{"compound": "hydroxylated wurtzite ZnO(0001), with 5.6 bridging OH per nm²", "system": "Cl atom (bonded to Cl) of intact adsorbed Cl2, coverage 0.92 per nm²", "method": "r2SCAN ΔSCF on r2SCAN+rVV10 geometries", "remark": "not checked against measurements; the slab has an unscreened polarization field; partly dissociated, with a bond stretched by over 18%; at best metastable, as a reacted form is lower; a bond of the surface opens; less sure, as electrons probably drifted into a level that the hole pulls down", "chemical shift ΔEb of the chlorine 2p3/2 binding energy relative to chlorine bonded to chlorine in Cl2 vapour [eV]": -6.08, "ΔBE_final-state(Cl 2p3/2) relative to Cl bonded to Cl in Cl2(g) [eV]": -2.90}
{"compound": "entrance-channel complex of the gas-phase Ta(NH2)3I2 + NH3 → Ta(NH2)4I + HI protolysis", "system": "singlet", "method": "PBE0-D3(BJ)//ωB97X-D3(BJ)", "remark": "not checked against measurements", "enthalpy change from the free reactants at 298 K [kJ/mol]": -90.0}